Computed values

transition-state theory on rev-vdW-DF2//r²SCAN+rVV10 (no better than guessing on published processes) run on bare Mo(110) vs. amorphous Si₃N₄, NH₂ and NH densities 4.3 and 4.3 nm⁻², initial uptake of MoCl5 after the inhibitor pinacolborane (100 Pa; a full layer wherever it stays), precursor pressure at the surface 10 Pa (remark: this method missed its lab check on sticking probabilities; first steps on ideal surfaces, not a film's selectivity; one patch of a glass that a learned potential made; the limits are for a further step that takes 1 s or no time; the slab has a lower form; this approach missed its lab check on selectivity; uptake on Mo(110) is rough; uptake on Si3N4 is rough) finished: lower limit of log_10[R_uptake(Mo(110))/R_uptake(Si₃N₄)] at 250 °C = 1.8, lower limit of log_10[R_uptake(Mo(110))/R_uptake(Si₃N₄)] at 550 °C = -1.5, log10(uptake rate on Mo(110) / uptake rate on Si₃N₄) at 250 °C, upper limit = 7.4, log10(uptake rate on Mo(110) / uptake rate on Si₃N₄) at 550 °C, upper limit = 1.2